r2SCAN ΔSCF on r2SCAN+rVV10 geometries run on amorphous SiO2 with 4.1 OH per nm², Cl atom (in Cl5Si2; bonded to Si; one of 5 alike) of the adsorbed product of the step O-H* + Si2Cl6 → O-Si(SiCl3)Cl2* + HCl (SiCl3 = trichlorosilyl), coverage 0.69 per nm² (remark: its lab check passed, but had no case like this; one small patch, and a learned potential made the glass; the surface is metastable, as it has a lower form; the product may have lower forms) finished: BE(Cl 2p3/2) relative to E_vac of the surface prior to adsorption (single-line experimental calibration) = 205.85 eV